ordered SnS₁.₅Se₀.₅ (Cm), two-dimensional crystal, 3 layers by DFT-LDA (remark: doubtful) → electron affinity (EA) 5.27 eV
ordered Ge₀.₅Si₀.₅O₂(110) surface (I4₁md), 8.6 Å film by DFT (PBEsol) → electron affinity (EA) 5.42 eV
CuPt-ordered Ga2PAs (R3m), (11-20) surface, 6.0 Å film by DFT (PBE) → electron affinity (EA) 4.78 eV
In₂NP(110) surface (Pmc2₁), 16.6 Å film by hybrid DFT (HSE06) → electron affinity (EA) 4.59 eV